Compound	Space group	Case	Method	Remark	Result
fcc Ca	Fm-3m	(110) surface, 11.7 Å film	PBEsol	-	density of states within about 0.2 eV of the Fermi energy 1.475 states/eV per atom
dinickel boride	I4/mcm	substitutional nitrogen on the boron site, on 1 of 8 sublattice sites	WC	doubtful: it includes the strain energy of another functional's geometry	ΔE_sub 2.50 eV